According to HSE06, AgZnInTe3 in Cm, No. 8 has a theoretical band gap of 0.97 eV.
According to rMS-RPBEl, Fe2Ru9Au in P4/mmm has a theoretical band gap of 0.00 eV.
At the PBEsol+DMFT level, W2MoSe2Te4 in P3m1, No. 156 shows a theoretical band gap of 0.00 eV.
According to HSE06, Ti2W2Co2NiPt in Cmmm, No. 65 ((001) biaxial strain, ε = -1%) has a theoretical band gap of 0.00 eV.